{"formula": "interstitial O in amorphous InGaZnO4 of low density (4.75 g/cm³)", "case": "at a site where it rests at charge 0 as a peroxide ion, with O bonded to In at 2.17 Å, In at 2.25 Å, and O bonded to Zn at 2.09 Å, In at 2.16 Å", "xc": "r²SCAN", "remark": "a learned potential made the glass; not checked against measurements, and a related check on crystals missed; a single hole may be bound too weakly; one site in one model; includes a lasting rearrangement of the glass", "trap depth E_c − E_t (0/-) [eV]": 0.71, "trap depth E_c − E_t (-/2-) [eV]": 1.06, "trap level E_t − E_v (0/-) [eV]": 0.90, "trap level E_t − E_v (-/2-) [eV]": 0.55}
{"formula": "N on O's site in amorphous In-Ga-Zn oxide (In:Ga:Zn = 10:1:1)", "case": "at an O site originally bonded to In at 2.15 Å, In at 2.15 Å, In at 2.21 Å, In at 2.21 Å", "xc": "r²SCAN", "remark": "a learned potential made the glass; not checked against measurements, and a related check on crystals missed; a single hole may be bound too weakly; one site in one model", "trap depth E_c − E_t (+/0) [eV]": 0.99, "trap depth E_c − E_t (0/-) [eV]": 0.69, "trap level E_t − E_v (+/0) [eV]": 0.04, "trap level E_t − E_v (0/-) [eV]": 0.34}
{"formula": "interstitial oxygen in amorphous In2O3", "case": "site optimized at q = 0 to a peroxide unit, with In neighbors 2.22, 2.28 and 2.34 Å from one O and 2.15 and 2.51 Å from the other", "xc": "HSE06", "remark": "a learned potential made the glass; not checked against measurements, and a related check on crystals missed; a single hole may be bound too weakly; one site in one model", "trap depth E_c − E_t (0/-) [eV]": 0.16, "trap depth E_c − E_t (-/2-) [eV]": 0.65, "trap level E_t − E_v (0/-) [eV]": 1.82, "trap level E_t − E_v (-/2-) [eV]": 1.33}
{"formula": "nitrogen substituting for oxygen in amorphous indium gallium zinc oxide (In:Ga:Zn = 4:1:1)", "case": "threefold O site in the pristine host, with Ga at 1.82 Å and In at 2.11 and 2.17 Å", "xc": "HSE06 (relaxed in HSE06)", "remark": "a learned potential made the glass; not checked against measurements, and a related check on crystals missed; one site in one model", "trap depth E_c − E_t (+/0) [eV]": 0.85, "trap depth E_c − E_t (0/-) [eV]": 0.37, "trap level E_t − E_v (+/-) [eV]": 1.69, "trap level E_t − E_v (+/0) [eV]": 1.45, "trap level E_t − E_v (0/-) [eV]": 1.93}
{"formula": "O interstitial in amorphous In-Ga-Zn-O (In:Ga:Zn = 3:2:1)", "case": "at a site where it rests at charge 0 as a peroxide ion, with O bonded to Ga at 1.93 Å, In at 2.28 Å, and O bonded to In at 2.25 Å", "xc": "DD-PBE0", "remark": "a learned potential made the glass; not checked against measurements, and a related check on crystals missed; a single hole may be bound too weakly; one site in one model; includes a lasting rearrangement of the glass; a lower form of another sort isn't counted", "trap depth E_c − E_t (0/-) [eV]": 0.16, "trap level E_t − E_v (0/-) [eV]": 3.20}
{"formula": "H interstitial in amorphous In-Ga-Zn-O (In:Ga:Zn = 1:2:1)", "case": "171-atom cell, configuration 3", "xc": "r²SCAN", "remark": "a learned potential made the glass; not checked against measurements; the RPA puts such levels lower in energy", "energy below the CB edge at which the formation energies of the most stable +1 site and the most stable -1 site cross (hydride only for charge -1) [eV]": -0.93, "(+1/-1) charge transition level below the conduction band minimum, between the most stable site of each charge state [eV]": -0.84}
{"formula": "nitrogen substituting for oxygen in amorphous indium gallium oxide with In:Ga = 3:1", "case": "site: O, original bonds: O–Ga 1.93 Å, O–Ga 1.93 Å, O–In 2.13 Å", "xc": "DD-PBE0", "remark": "a learned potential made the glass; not checked against measurements, and a related check on crystals missed; one site in one model", "trap depth E_c − E_t (+/-) [eV]": 0.68, "trap level E_t − E_v (+/-) [eV]": 2.32}
{"formula": "oxygen on the boron site in freestanding monolayer h-BN", "xc": "dielectric-dependent range-separated hybrid r2SCAN", "remark": "the same atoms are lower as another defect; the conduction band edge is a weakly bound state; such values missed their lab check", "trap depth E_c − E_t (+/0) [eV]": 6.33, "trap depth E_c − E_t (0/-) [eV]": 2.87}